Computed values

transition-state theory on r2SCAN+rVV10 predicts that the reaction SiHCl3(g) → SiHCl2* + Cl* (dissociative adsorption) at the two atoms of one dimer (bare Si and bare Si) on H-passivated Si₀.₇₅Ge₀.₂₅(001)-2×1, except at the reaction site, pseudomorphic to Si with −1.0% in-plane strain (in-plane supercell area 2.36 nm²) (remark: this method missed its lab check on barriers; one random arrangement of the alloy) has a log10(rate/s⁻¹) per free site from the gas at 1 Torr, 400 °C of 1.6, a log10(rate/s⁻¹) per free site from the gas at 1 Torr, 600 °C of 1.6, a log10(rate/s⁻¹) per free site from the gas at 1 Torr, 800 °C of 1.6, a log10(rate/s⁻¹) per free site from the gas at 1 Torr, 1000 °C of 1.7, a log10[k(400 °C)/s⁻¹], starting from the adsorbed state of 10.4 and a log10[k(600 °C)/s⁻¹], starting from the adsorbed state of 10.7.
transition-state theory on r2SCAN+rVV10 predicts that the reaction GeCl2(g) + Cl* → GeCl3* (insertion in a surface bond) at a surface Ge atom next to Si on (2×1) phase of Cl-capped Si(001) (A_cell = 2.36 nm²) (remark: not checked against measurements) has a log10(r/s⁻¹) per free site from the gas at 1 Torr and 400 °C of -1.3, a log10(r/s⁻¹) per free site from the gas at 1 Torr and 600 °C of -0.7, a log10(r/s⁻¹) per free site from the gas at 1 Torr and 800 °C of -0.3, a log10(r/s⁻¹) per free site from the gas at 1 Torr and 1000 °C of 0.0, a base-10 log of the elementary-step rate constant, in s⁻¹, from the adsorbed initial state at 400 °C of 7.0 and a base-10 log of the elementary-step rate constant, in s⁻¹, from the adsorbed initial state at 600 °C of 8.1.
transition-state theory on HSE06-D3(BJ)//r2SCAN+rVV10 gives the reaction O-Si(nPr)Cl2* + H → O-Si(nPr)Cl* + HCl (ligand's removal by a hydrogen atom; following O-H* + Si(nPr)Cl3 → O-Si(nPr)Cl2* + HCl; the grafted Si is bonded to one O of the surface) on α-cristobalite SiO₂(101) surface with a single-silanol density of 4.9 nm⁻² (in-plane supercell area 1.63 nm²) (remark: not checked against measurements) a log10(rate/s⁻¹) per free site from the gas at 1 Torr, 100 °C of -5.1, a log10(rate/s⁻¹) per free site from the gas at 1 Torr, 200 °C of -2.9, a log10(rate/s⁻¹) per free site from the gas at 1 Torr, 300 °C of -1.5 and a log10(rate/s⁻¹) per free site from the gas at 1 Torr, 400 °C of -0.4.
transition-state theory on HSE06-D3(BJ)//r2SCAN+rVV10 predicts that the reaction AlCH3(g) + H* → AlH(CH3)* (insertion in a surface bond) at a surface Si atom on H-covered (0001) surface of 4H-SiC (in-plane supercell area 0.98 nm²) (remark: not checked against measurements) has a log10(rate/s⁻¹) per free site from the gas at 1 Torr, 1100 °C of 1.9, a log10(rate/s⁻¹) per free site from the gas at 1 Torr, 1350 °C of 2.1, a log10(rate/s⁻¹) per free site from the gas at 1 Torr, 1600 °C of 2.3 and a log10[k(1100 °C)/s⁻¹], starting from the adsorbed state of 9.5.
transition-state theory on rev-vdW-DF2//r2SCAN+rVV10 gives the ligand transfer F* + BCl3 → Cl* + BFCl2, which hands Cl to a top Zr atom (originally bonded to 5 F and 3 O) on fluorinated (1̄11) surface of monoclinic ZrO₂ with 18.0 F atoms per nm² (1.33 nm² slab cell) (remark: r2SCAN+rVV10 missed its lab check on barriers; a higher saddle may lie on the way; the starting site has a lower form; the surface is metastable, as it has a lower form) a log10(rate/s⁻¹) per free site, from the gas at 1 Torr and 150 °C of -2.2, a log10(rate/s⁻¹) per free site, from the gas at 1 Torr and 250 °C of -1.5, a log10(rate/s⁻¹) per free site, from the gas at 1 Torr and 350 °C of -1.1, a log10 of the kinetic constant in s⁻¹ for the adsorbed molecule passing over the barrier at 150 °C of 5.3, a log10 of the kinetic constant in s⁻¹ for the adsorbed molecule passing over the barrier at 250 °C of 6.5 and a log10 of the kinetic constant in s⁻¹ for the adsorbed molecule passing over the barrier at 350 °C of 7.3.
transition-state theory on HSE06-D3(BJ)//r2SCAN+rVV10 gives the reaction N-MoF5* + NH3 → N-MoF4(NH2)* + HF (co-reactant's ligand exchange; following N-H* + MoF6 → N-MoF5* + HF; the grafted Mo is bonded to one N of the surface; one surface proton has also moved) on β-Si₃N₄(0001) with 6.0 surface NH₂ and 6.0 surface NH species per square nanometre (in-plane supercell area 1.50 nm²) (remark: r2SCAN+rVV10 missed its lab check on barriers; the products lie above the transition state; the saddle may be that of another motion) a log10(rate/s⁻¹) per free site from the gas at 1 Torr, 100 °C of -2.9, a log10(rate/s⁻¹) per free site from the gas at 1 Torr, 200 °C of -2.2, a log10(rate/s⁻¹) per free site from the gas at 1 Torr, 300 °C of -1.7, a log10(rate/s⁻¹) per free site from the gas at 1 Torr, 400 °C of -1.3, a log10[k(100 °C)/s⁻¹], starting from the adsorbed state of 1.6 and a log10[k(200 °C)/s⁻¹], starting from the adsorbed state of 3.5.
transition-state theory on ωB97M-V//r2SCAN+rVV10 gives the etch step (*Ge)(*Si)(*SiH)SiF + HF(g) → (*Ge)(*Si)SiF2 + *SiH2 (HF breaking the Si-Si dimer bond; Ge in place of one of the site's Si neighbours) on Si(100)-(2×1):H with one H on each dimer atom (1.18 nm² slab cell) (remark: r2SCAN+rVV10 missed its lab check on barriers) a log10(rate/s⁻¹) per free site, from the gas at 1 Torr and 25 °C of -17.3, a log10(rate/s⁻¹) per free site, from the gas at 1 Torr and 250 °C of -8.5, a log10(rate/s⁻¹) per free site, from the gas at 1 Torr and 600 °C of -3.7, a log10 of the kinetic constant in s⁻¹ for the adsorbed molecule passing over the barrier at 25 °C of -13.4, a log10 of the kinetic constant in s⁻¹ for the adsorbed molecule passing over the barrier at 250 °C of -2.3 and a log10 of the kinetic constant in s⁻¹ for the adsorbed molecule passing over the barrier at 600 °C of 3.6.
transition-state theory on ωB97M-V//r2SCAN+rVV10 predicts that the ligand transfer F* + BCl3 → Cl* + BFCl2, which hands Cl to a top Al atom (originally bonded to 4 F and 2 O) on non-crystalline AlOF (1.39 nm² slab cell) (remark: r2SCAN+rVV10 missed its lab check on barriers; a lower path may exist; much of the barrier may be the way back from a partly reacted state; one site of one small amorphous model; the barrier may be largely the molecule's release from another site; the starting site has a lower form) has a log10(rate/s⁻¹) per free site, from the gas at 1 Torr and 150 °C of 2.8, a log10(rate/s⁻¹) per free site, from the gas at 1 Torr and 250 °C of 2.6, a log10(rate/s⁻¹) per free site, from the gas at 1 Torr and 350 °C of 2.5, a log10 of the kinetic constant in s⁻¹ for the adsorbed molecule passing over the barrier at 150 °C of 8.1, a log10 of the kinetic constant in s⁻¹ for the adsorbed molecule passing over the barrier at 250 °C of 9.2 and a log10 of the kinetic constant in s⁻¹ for the adsorbed molecule passing over the barrier at 350 °C of 9.9.
transition-state theory on r2SCAN+rVV10 predicts that the reaction Zn(CH3)2(g) + H* → ZnCH3* + CH4(g) (exchange with a surface group; the molecule's C atom bonds to the surface group's H atom, and the rest of the molecule stays on the surface) at a surface P atom on H-capped In₀.₅Ga₀.₅P(001)-2×2 (each dimer carrying one hydrogen atom, supercell area 1.28 nm²) (remark: not checked against measurements; one random arrangement of the alloy) has a log10(rate/s⁻¹) per free site from the gas at 1 Torr, 400 °C of -0.3, a log10(rate/s⁻¹) per free site from the gas at 1 Torr, 550 °C of 0.2, a log10(rate/s⁻¹) per free site from the gas at 1 Torr, 700 °C of 0.6, a log10[k(400 °C)/s⁻¹], starting from the adsorbed state of 6.5, a log10[k(550 °C)/s⁻¹], starting from the adsorbed state of 7.7 and a log10[k(700 °C)/s⁻¹], starting from the adsorbed state of 8.5.
transition-state theory on RPBE//r2SCAN+rVV10 gives the etch step HBr(g) → Br (on 3 Ag) + H (on 3 Ag) (HBr breaking its H-Br bond) on adsorbate-free Ag(111) (1.15 nm² slab cell) (remark: not checked against measurements) a log10(rate/s⁻¹) per free site, from the gas at 1 Torr and 25 °C of -4.1, a log10(rate/s⁻¹) per free site, from the gas at 1 Torr and 250 °C of -0.7 and a log10(rate/s⁻¹) per free site, from the gas at 1 Torr and 600 °C of 1.2.
transition-state theory on RPBE//r2SCAN+rVV10 predicts that the ligand transfer F* + SiCl4 → Cl* + SiFCl3, which hands Cl to a top Al atom (originally bonded to 2 O and 2 F) on fluorinated α-Al2O3(0001), with 10.2 F per nm² (1.37 nm² cell) (remark: r2SCAN+rVV10 missed its lab check on barriers; the starting site has a lower form) has a log10(rate/s⁻¹) per free site, from the gas at 1 Torr and 150 °C of -13.6, a log10(rate/s⁻¹) per free site, from the gas at 1 Torr and 250 °C of -10.8 and a log10(rate/s⁻¹) per free site, from the gas at 1 Torr and 350 °C of -8.9.
transition-state theory on HSE06-D3(BJ)//r2SCAN+rVV10 predicts that the reaction In(CH3)3(g) + H* → In(CH3)2* + CH4(g) (exchange with a surface group; the molecule's C atom bonds to the surface group's H atom, and the rest of the molecule stays on the surface) at a surface N adatom on H-covered InN(0001)-2×2 with N adatoms (1.30 nm² cell) (remark: not checked against measurements) has a log10(rate/s⁻¹) per free site from the gas at 1 Torr, 400 °C of -1.9, a log10(rate/s⁻¹) per free site from the gas at 1 Torr, 550 °C of -1.4, a log10(rate/s⁻¹) per free site from the gas at 1 Torr, 700 °C of -1.0, a log10[k(400 °C)/s⁻¹], starting from the adsorbed state of 4.2, a log10[k(550 °C)/s⁻¹], starting from the adsorbed state of 5.7 and a log10[k(700 °C)/s⁻¹], starting from the adsorbed state of 6.8.
transition-state theory on RPBE//r2SCAN+rVV10 gives the reaction N2H4(g) → NH2* + NH2* (dissociative adsorption; NH2 goes to the Ga atom and NH2 to the N atom) at two top atoms that surface each other across a trough (bare Ga and bare N) on bare GaN(101̄0) (in-plane supercell area 1.32 nm²) (remark: r2SCAN+rVV10 missed its lab check on barriers) a log10(rate/s⁻¹) per free site from the gas at 1 Torr, 700 °C of -3.1, a log10(rate/s⁻¹) per free site from the gas at 1 Torr, 900 °C of -2.1, a log10(rate/s⁻¹) per free site from the gas at 1 Torr, 1100 °C of -1.3, a log10[k(700 °C)/s⁻¹], starting from the adsorbed state of 3.3, a log10[k(900 °C)/s⁻¹], starting from the adsorbed state of 5.3 and a log10[k(1100 °C)/s⁻¹], starting from the adsorbed state of 6.7.
transition-state theory on HSE06-D3(BJ)//r2SCAN+rVV10 predicts that the etch step (*Ge)2(*GeH)GeH + HF(g) → (*Ge)(*GeH)GeHF + *GeH (HF breaking the Ge-Ge back bond) on Ge(100)-(2×1), with one H on each dimer atom (1.28 nm² cell) (remark: r2SCAN+rVV10 missed its lab check on barriers) has a log10(r/s⁻¹) for barrier crossing per vacant site from the gas at 1 Torr and 25 °C of -23.6, a log10(r/s⁻¹) for barrier crossing per vacant site from the gas at 1 Torr and 250 °C of -12.1, a log10(r/s⁻¹) for barrier crossing per vacant site from the gas at 1 Torr and 600 °C of -5.9, a log base 10 of the per-second reaction rate constant of the adsorbed species at 25 °C of -17.5 and a log base 10 of the per-second reaction rate constant of the adsorbed species at 250 °C of -4.8.
transition-state theory on rev-vdW-DF2//r2SCAN+rVV10 gives the ligand transfer F* + GeCl4 → Cl* + GeFCl3, which hands Cl to a top Zn atom (originally bonded to 4 F and 1 O) on fluorine-passivated wurtzite ZnO(101̄0) with 11.9 fluorine atoms per nm² (1.34 nm² slab cell) (remark: r2SCAN+rVV10 missed its lab check on barriers; the surface is metastable, as it has a lower form) a log10(rate/s⁻¹) per free site, from the gas at 1 Torr and 150 °C of -1.1, a log10(rate/s⁻¹) per free site, from the gas at 1 Torr and 250 °C of -0.7, a log10(rate/s⁻¹) per free site, from the gas at 1 Torr and 350 °C of -0.4, a log10 of the kinetic constant in s⁻¹ for the adsorbed molecule passing over the barrier at 150 °C of 6.0, a log10 of the kinetic constant in s⁻¹ for the adsorbed molecule passing over the barrier at 250 °C of 7.1 and a log10 of the kinetic constant in s⁻¹ for the adsorbed molecule passing over the barrier at 350 °C of 7.9.
transition-state theory on ωB97M-V//r2SCAN+rVV10 gives the reaction O-HfCl3* + H2O → O-HfCl2(OH)* + HCl (co-reactant's ligand exchange; following O-H* + HfCl4 → O-HfCl3* + HCl; the grafted Hf is bonded to two O and one OH of the surface) on amorphous Ta2O5 with 4.7 OH per nm² (1.27 nm² cell) (remark: r2SCAN+rVV10 missed its lab check on barriers; a lower path may exist; one patch of a glass that a learned potential made; other bonds change too; the barrier may be largely the molecule's release from another site; the products lie above the transition state) a log10(rate/s⁻¹) per free site from the gas at 1 Torr, 200 °C of 2.3, a log10(rate/s⁻¹) per free site from the gas at 1 Torr, 300 °C of 2.3, a log10(rate/s⁻¹) per free site from the gas at 1 Torr, 400 °C of 2.4, a log10[k(100 °C)/s⁻¹], starting from the adsorbed state of 1.1, a log10[k(200 °C)/s⁻¹], starting from the adsorbed state of 3.6 and a log10[k(300 °C)/s⁻¹], starting from the adsorbed state of 5.1.
transition-state theory on RPBE//r2SCAN+rVV10 predicts that the etch step (*C)3CH + H2O(g) → (*C)3C(OH) + H2(g) (H2O replacing H) on diamond(111), with one H on each top C atom (0.88 nm² slab cell) (remark: r2SCAN+rVV10 missed its lab check on barriers) has a log10(rate/s⁻¹) per free site, from the gas at 1 Torr and 25 °C of -60.4, a log10(rate/s⁻¹) per free site, from the gas at 1 Torr and 250 °C of -32.4 and a log10(rate/s⁻¹) per free site, from the gas at 1 Torr and 600 °C of -17.2.
transition-state theory on rev-vdW-DF2//r2SCAN+rVV10 gives the etch step *TiF + HF(g) → *TiF-F + H (on 1 O) (HF splitting its H-F bond; once the site has reacted with 1 HF) on SrTiO₃(001) (tetragonal phase, TiO₂ termination, no adsorbates) (1.21 nm² slab cell) (remark: not checked against measurements; a barrierless path may exist; a higher saddle may lie on the way; a lower path may exist; a surface atom is also pulled from its site) a log10(rate/s⁻¹) per free site, from the gas at 1 Torr and 250 °C of 1.2, a log10(rate/s⁻¹) per free site, from the gas at 1 Torr and 600 °C of 1.6, a log10 of the kinetic constant in s⁻¹ for the adsorbed molecule passing over the barrier at 25 °C of -3.4, a log10 of the kinetic constant in s⁻¹ for the adsorbed molecule passing over the barrier at 250 °C of 3.6 and a log10 of the kinetic constant in s⁻¹ for the adsorbed molecule passing over the barrier at 600 °C of 7.2.
transition-state theory on ωB97M-V//r2SCAN+rVV10 gives the ligand transfer F* + BCl3 → Cl* + BFCl2, which hands Cl to a top Zr atom (originally bonded to 6 F; already with 2 Cl in place of as many F) on (100) face of β-ZrF₄ (1.54 nm² slab cell) (remark: r2SCAN+rVV10 missed its lab check on barriers) a log10(rate/s⁻¹) per free site, from the gas at 1 Torr and 150 °C of -4.6, a log10(rate/s⁻¹) per free site, from the gas at 1 Torr and 250 °C of -3.5, a log10(rate/s⁻¹) per free site, from the gas at 1 Torr and 350 °C of -2.7, a log10 of the kinetic constant in s⁻¹ for the adsorbed molecule passing over the barrier at 150 °C of 0.5, a log10 of the kinetic constant in s⁻¹ for the adsorbed molecule passing over the barrier at 250 °C of 2.7 and a log10 of the kinetic constant in s⁻¹ for the adsorbed molecule passing over the barrier at 350 °C of 4.1.
transition-state theory on r2SCAN+rVV10 gives the ligand transfer F* + SiCl4 → Cl* + SiFCl3, which hands Cl to a top Ca atom (originally bonded to 7 F) on CaF2(111) (1.52 nm² cell) (remark: this method missed its lab check on barriers) a log10(rate/s⁻¹) per free site, from the gas at 1 Torr and 150 °C of 2.0, a log10(rate/s⁻¹) per free site, from the gas at 1 Torr and 250 °C of 1.8, a log10(rate/s⁻¹) per free site, from the gas at 1 Torr and 350 °C of 1.7, a log10 of the kinetic constant in s⁻¹ for the adsorbed molecule passing over the barrier at 150 °C of 8.2, a log10 of the kinetic constant in s⁻¹ for the adsorbed molecule passing over the barrier at 250 °C of 9.1 and a log10 of the kinetic constant in s⁻¹ for the adsorbed molecule passing over the barrier at 350 °C of 9.6.
transition-state theory on HSE06-D3(BJ)//r2SCAN+rVV10 gives the etch step (*NH)2(*O)Si(OH) + H2O(g) → (*NH)(*O)Si(OH)2 + *NH2 (H2O breaking the Si-N back bond) on amorphous Si2N2O with 1.7 NH2, 3.4 OH and 3.4 NH per nm² (at the Si that starts bonded to O at 1.62, O at 1.66, N at 1.70 and N at 1.73 Å, whose 1.73 Å bond breaks, 1.18 nm² cell) (remark: r2SCAN+rVV10 missed its lab check on barriers; its edge-sharing tetrahedra may be unusually reactive; one patch of a glass that a learned potential made; one site of one small amorphous model; the surface is metastable, as it has a lower form) a log10(r/s⁻¹) for barrier crossing per vacant site from the gas at 1 Torr and 250 °C of -6.7, a log10(r/s⁻¹) for barrier crossing per vacant site from the gas at 1 Torr and 600 °C of -3.4, a log base 10 of the per-second reaction rate constant of the adsorbed species at 25 °C of -13.3, a log base 10 of the per-second reaction rate constant of the adsorbed species at 250 °C of -2.5 and a log base 10 of the per-second reaction rate constant of the adsorbed species at 600 °C of 3.2.
transition-state theory on RPBE//r2SCAN+rVV10 gives the reaction O-H* + ZnCl2 → O-ZnCl* + HCl (first ligand exchange) on hydroxylated rutile SnO₂(110) with 4.7 terminal and 4.7 bridging OH groups per nm² (in-plane supercell area 1.29 nm²) (remark: r2SCAN+rVV10 missed its lab check on barriers; a higher saddle may lie on the way; sensitive to the slab's thickness; the products lie above the transition state) a log10(rate/s⁻¹) per free site from the gas at 1 Torr, 300 °C of -5.4, a log10(rate/s⁻¹) per free site from the gas at 1 Torr, 400 °C of -4.4, a log10[k(100 °C)/s⁻¹], starting from the adsorbed state of -2.6, a log10[k(200 °C)/s⁻¹], starting from the adsorbed state of 0.6, a log10[k(300 °C)/s⁻¹], starting from the adsorbed state of 2.7 and a log10[k(400 °C)/s⁻¹], starting from the adsorbed state of 4.1.
transition-state theory on RPBE//r2SCAN+rVV10 predicts that the etch step SF6(g) → 3 F (each on 1 Rh) + SF3 (near the surface, with no covalent bond to it), where the SF3 is held as a cation (SF6 breaking its S-F bond) on bare Rh(111) (0.99 nm² cell) (remark: not checked against measurements; its electronic state is in doubt; r2SCAN+rVV10's magnetism here may be an artefact) has a log10(rate/s⁻¹) per free site, from the gas at 1 Torr and 25 °C of -9.4, a log10(rate/s⁻¹) per free site, from the gas at 1 Torr and 250 °C of -3.5 and a log10(rate/s⁻¹) per free site, from the gas at 1 Torr and 600 °C of 0.0.